Computed values

ordered MgS0.5Te0.5 (R3m)
functional: DFT-LDA
calculated energy gap: 1.3 eV

ordered Sn0.125Ge0.75Si0.125 (I-4), +1% biaxial strain in the (001) plane
functional: GFN1-xTB (tight binding)
mean atomic volume: 25 A^3/atom

ordered Ba0.5Sr0.5InO3 (Fm-3m)
functional: DFT-LDA
mean atomic volume: 14 A^3/atom

YNi4Si (Cmmm), on the lattice of YNi4Al
functional: hybrid DFT (HSE06)
calculated energy gap: 0.0 eV